Computed values

r2SCAN+rVV10 run on amorphous SiO2 surface carrying 4.1 × 10¹⁴ OH/cm², loss peak (mostly the O-H stretch of OH bonded to Si; the lower in wavenumber of 2 such) in the infrared difference spectrum (after less before, reacting groups only, field normal to the surface, 20 cm-1 line width) of the step O-H* + Si(nPr)(OMe)3 → O-Si(OMe)3* + C3H8, slab model with a cell area of 1.5 nm² (remark: not checked against measurements; one small patch, and a learned potential made the glass; the product may have lower forms) finished: integrated IR intensity of a single line as high as the loss peak, per cell = 5.0 km/mol
r2SCAN+rVV10 run on silicon (100) surface in the 2×1 reconstruction with one bromine atom at each end of every dimer, etch step (*Si)2SiBr2 + HCl(g) → (*Si)SiBr2Cl + *SiH (HCl breaking the Si-Si back bond; once the site has reacted with 1 Br2), lateral cell size: 1.18 nm² (remark: includes the strain of a crowded layer; one ligand starts as a bridge to another atom) finished: outward dipole moment of the cell at the TS relative to the unreacted surface = -0.09 e Å, net charge on the reacting Cl atom at the transition state from Hirshfeld population analysis = -0.16 e, net charge on the reacting H atom at the transition state from Hirshfeld population analysis = -0.03 e, change in outward dipole moment per cell from the initial surface to the adsorbed products = 0.01 e Å